Simulation summary

Q: What does RPBE//rev-vdW-DF2 give for Al(C2H5)Cl2* → Al(C2H5)Cl* + Cl*, Al/Cu-terminated θ-CuAl2(101)?
A: The activation barrier from the adsorbed reactant is 0.04 eV and the energy of the transition state relative to the gas-phase reactant is -0.50 eV.

Task: estimate the rev-vdW-DF2 result for Ni(CH2CHCH2)2 adsorbed on Ni/Si-terminated NiSi(111) precovered with 2.6 H per nm² (1.16 nm² cell) (remark: the layer rearranges into a higher form than its reference, and a lower one may exist).
Answer: shortest bond from adsorbate Ni to surface Si 2.18 Å, shortest bond from adsorbate C to surface Si 1.93 Å, longest Ni-C bond length within the adsorbate 2.29 Å and longest C-C bond length within the adsorbate 1.50 Å

Task: estimate the optB88-vdW//rev-vdW-DF2 result for the formation of iPr-amd* and SiH3* from SiH3N(C(CH3)(NCH(CH3)2))(CH(CH3)2)* on the CoSi2(111) surface terminated by Si atoms (iPr-amd: N,N'-diisopropylacetamidinate) (remark: the same calculation in rev-vdW-DF2 missed its lab check; a lower, chelated state may have been missed).
Answer: activation barrier from the adsorbed reactant 0.79 eV

Task: estimate the DFT-PBEsol result for diffusion of the pair of substitutional C and a vacancy on N sites along the Σ3 (111)[1-10] symmetric tilt grain boundary in rock-salt TiN (remark: not checked against measurements).
Answer: migration barrier (along [1-10]) 3.94 eV, migration barrier (along [11-2]) 3.94 eV, migration barrier in the easiest direction minus the bulk's -0.48 eV and migration barrier in the easiest direction minus the bulk's, plus the segregation energy -0.60 eV

Task: estimate the r2SCAN with semicore states result for an O atom (bonded to 2 In and 1 Ga at 1.81 to 2.15 Å) in amorphous In-Ga-O with In:Ga = 1:5 (quenched structure 5, no defects) (remark: such values missed their lab check; a learned potential made the glass; the sign means little, as η is near 1).
Answer: quadrupole coupling C_Q of ¹⁷O 3.86 MHz

Task: estimate the RPBE//r2SCAN+rVV10 result for the reaction Hf(NMe2)4* → Hf vacancy + Hf(NMe2)4(g) at a top Hf atom (originally bonded to 6 F; already out on the surface, 6.3 Å from its lattice site) on fluorinated (-111) facet of m-HfO2 carrying 18.3 F per square nanometre (rebuilt surface, 1.31 nm² simulation cell) (remark: not checked against measurements; includes a rearrangement of the surface; the surface has many rebuilt forms, and lower ones may exist; the surface is metastable, as it has a lower form).
Answer: desorption energy of the etch product -0.98 eV

Task: estimate the r2SCAN+rVV10 result for the reaction Si3H8(g) → SiH(SiH3)2* + H* (dissociative adsorption) at facing atoms of two dimer rows (bare Si and bare Si) on clean silicon (001) surface with the 2×1 reconstruction (periodic cell with a 2.36 nm² cross section).
Answer: zero-point correction to the adsorption energy before reaction 0.00 eV

Task: estimate the DFT-r2SCAN result for wolfram (W) (space group Pm-3n) (A15 structure, uniaxial tension along [110], all other stress components relaxed) (remark: not checked against measurements; in r2SCAN an instability sets in before the peak).
Answer: engineering tensile strain at the peak stress 20 %

Task: estimate the DD-PBE0 on HSE06 geometries result for a native O interstitial next to a Nb atom occupying a Hf lattice site in monoclinic hafnium(IV) oxide (charge -2, spin 1/2, about C1 symmetry, nucleus: O with 2 Hf at 2.02 to 2.10 Å and 1 Nb at 2.05 Å, 2.05 Å from the atom with the most spin).
Answer: isotropic ¹⁷O hyperfine coupling a 2.85 MHz, axial ¹⁷O hyperfine coupling b (A∥ = a + 2b) -4.51 MHz, quadrupole coupling eQVzz/h of ¹⁷O -1.83 MHz and net spin on the atom (in its Voronoi cell) 0.039 electrons

Task: estimate the r2SCAN+rVV10 result for a Te atom occupying a S lattice site in stibnite (diantimony trisulfide) (4c Wyckoff site, 3 Sb neighbors, mean distance 2.63 Å).
Answer: Bader charge of the Te atom (defect charge +2) 0.10 e, Bader charge of the Te atom (defect charge 0) -0.35 e and Bader charge of the Te atom (defect charge -2) -0.39 e

Q: What does r2SCAN+rVV10 give for one Kr atom in Y2Si2O7 in the amorphous state (at one cell's bottleneck, in a ring of 2 Y, 5 Si and 7 O atoms, centred 1.41 Å from the nearest atom of the undisturbed glass, closest contact Kr to O 2.57 Å) (remark: a learned potential made the glass; bonds of the glass change; a lower path may be missing)?
A: The length of the hop over the barrier is 3.5 Å, the largest net move of an atom of the glass in the hop over the barrier is 1.4 Å, the barrier of that single hop from its shallower side (at coarser settings) is 0.88 eV and the barrier of that single hop from its deeper side (at coarser settings) is 1.29 eV.

Task: estimate the TASK result for C on Si's site near the interface of SiO2 on the polar faces of 4H-SiC (model 3) (3.2 Å into the 4H-SiC from interface 1, the Si face, (0001), of 4H-SiC against SiO2, at a site bonded to 4 C) (remark: one site in one model; one charge is only metastable; the same calculation in HSE06 missed its lab check).
Answer: transition level above valence band of 4H-SiC (+1/0) -0.12 eV